| Formula | Symmetry | Case | Method | Remark | Result |
|---|---|---|---|---|---|
| In3GaN4 | No. 115 | N_{i}^{×} defect, 32-atom simulation cell, with respect to the elemental phases | GAM | doubtful: it includes the strain energy of another functional's geometry | E_f 4.04 eV |
| MnBi2GeS6 | No. 146 | - | DFT (LDA) | not the ground state | highest spin moment of any atom 2.839 μ_B |